Hf2CoAl3 [P63/mmc] was studied in r2SCAN meta-GGA, where its N(EF) with SOC equals 0.51 per eV per atom and its atomisation energy per atom including spin-orbit effects equals 5.10 eV atom⁻¹.

Within r2SCAN meta-GGA, K2Pd(OH)6 [R-3] is found to have a r2SCAN band gap before spin-orbit correction of 2.30 eV.

monoclinic Na₂CaNpBr₈ [#10] was studied in r²SCAN+rVV10, where its total magnetic moment per atom equals 0.2 μB/atom.

orthorhombic Y₃Rh₂Zn₉ [#71] was studied in r2SCAN meta-GGA, where its ρ × λ (worst axis) equals 25.7 ×10⁻¹⁶ Ω m².

Sr2Pd4AuBi3 [P-4m2] was studied in r²SCAN+rVV10, where its calculated bandgap equals 0.0 eV.

Within r2SCAN meta-GGA, tetragonal Pd₈Zn [#139] is found to have an interband imaginary permittivity ε″ at 0.5 eV of 79, an interband imaginary permittivity ε″ at 0.75 eV of 55, an interband imaginary permittivity ε″ at 1 eV of 43, an interband imaginary permittivity ε″ at 1.25 eV of 35, an interband imaginary permittivity ε″ at 1.5 eV of 26 and an interband imaginary permittivity ε″ at 2 eV of 18.

orthorhombic Ta₃Mn [#71] was studied in r2SCAN meta-GGA, where its V/N equals 16 Å^3/atom.

Within r2SCAN meta-GGA, HoPtGe [Pnma] is found to have a K0 of 136 GPa.